| Compound | Case | Method | Remark | Electron-impact total ionization cross section (TICS) at 70 eV [Å²] | Electron-impact total ionization cross section (TICS) at 100 eV [Å²] | Electron-impact total ionization cross section (TICS) at 200 eV [Å²] | Electron-impact total ionization cross section (TICS) at 500 eV [Å²] | Electron-impact total ionization cross section (TICS) at 1000 eV [Å²] |
|---|---|---|---|---|---|---|---|---|
| gaseous OsOF2 | name: difluorooxoosmium | binary-encounter-Bethe (BEB) theory on G0W0 levels//ωB97X-D3(BJ) | not checked against measurements | 8.67 | 8.97 | 7.89 | 5.05 | 3.18 |
| gaseous Ti(CH2tBu)Cl3 | name: trichloro(neopentyl)titanium | binary-encounter-Bethe (BEB) theory on Hartree-Fock orbitals with an ωB97M-V threshold | not checked against measurements | 24.4 | 23.8 | 18.9 | 11.1 | 6.71 |